Calculations on Ga₂AlPAs₂(010) surface [Cm] (film thickness 5.9 Å) with SevenNet-l3i5 (machine-learned potential) yield a surface energy γ of 0.70 J m-2.

Calculations on ordered Mg₀.₅Zn₀.₅O(101̄0) surface [R3̄m] (film thickness 4.4 Å) with SevenNet-0 (machine-learned potential) yield a surface energy γ of 1.67 J m-2.

With PBE, we obtain for monoclinic hafnium oxide(001) surface (film thickness 10.3 Å) (remark: doubtful: it includes the strain energy of another functional's geometry) a surface energy γ of 1.54 J m-2.

With PET-OMat-S (machine-learned potential), we obtain for the (010) surface of Ga3Al2P5 [Cm] (5.7 Å film) a surface energy γ of 0.85 J m-2.